Simulation summary

[r2SCAN disordered spins, mean field] LaAcCr2O6 (P42/mnm), transition: Néel: MFA antiferromagnetic ordering temperature T_N from disordered magnetic moments = 430 K
[HSEsol] Rb2Al2Se3S (C2/c): calculated energy gap = 3.5 eV